- PdSi (palladium silicide) (P4/nmm): DFT (r2SCAN) incompressibility 165 GPa
- CuS (F-43m): DFT (r2SCAN) Re(ε) at 633 nm -5.6, Im(ε) at 633 nm 1.1
- Hf2Co2Pt (P4/mbm): DFT (r2SCAN) formation energy per atom -0.55 eV per atom
- Au3Sb (gold antimonide) (Pnma): DFT (r2SCAN) resistivity × MFP, worst axis 28.0 ×10⁻¹⁶ Ω m²
- Li2ErSbS4 (P2/m): r²SCAN shifted to the HSE06 gap (remark: 4f levels left out) calculated absorption onset relative to the band gap 0.46 eV, direct absorption onset at α = 10 μm⁻¹ 3.13 eV, optical absorption coefficient for vertical transitions at a wavelength of 589 nm 0.00 per μm, ideal PCE at 0.5 μm absorber thickness (direct transitions only) 9.7 %
- Ca2CuScO3Se (P4/nmm): DFT (r2SCAN) ab-plane hole mass 0.84 m0
- BaYCo4P4 (barium yttrium cobalt phosphide) (P4/mmm): DFT (r2SCAN) resistivity × MFP, worst axis 41.1 ×10⁻¹⁶ Ω m², spin polarization P of the electric current 23 %
- La-Ni-Sn compound LaNiSn (P-62m): DFT (r2SCAN) N_5d(E_F) of La in states/(eV·La atom) 0.26, N_4f(E_F) of La in states/(eV·La atom) 0.025, N_3d(E_F) of Ni in states/(eV·Ni atom) 0.19, N_5s(E_F) of Sn in states/(eV·Sn atom) 0.021, N_5p(E_F) of Sn in states/(eV·Sn atom) 0.13
- Y-Rh-Cu compound Y2RhCu (P4/mmm): DFT (r2SCAN) abs(C_Q) for Cu 2.50 MHz, highest zero-field quadrupole resonance frequency of the Cu nuclei 1.25 MHz
- RbMgNpTe3 (rubidium magnesium neptunium telluride) (Cmcm): r²SCAN+rVV10 effective hole mass parallel to a 0.24 m0, b-axis hole effective mass 4.0 m0, hole effective mass along the c axis 19 m0
- La-Cu-Zn compound La4CuZn3 (P4/mmm): DFT (r2SCAN) ε_2 at 0.5 eV excluding the intraband (Drude) term 50, ε_2 at 0.75 eV excluding the intraband (Drude) term 31, ε_2 at 1 eV excluding the intraband (Drude) term 26, ε_2 at 1.25 eV excluding the intraband (Drude) term 29, ε_2 at 1.5 eV excluding the intraband (Drude) term 26, ε_2 at 2 eV excluding the intraband (Drude) term 20
- KLiZrO3 (potassium lithium zirconium oxide) (Cmcm): DFT (r2SCAN) effective hole mass parallel to a 2.1 m0, b-axis hole effective mass 5.0 m0, hole effective mass along the c axis 14 m0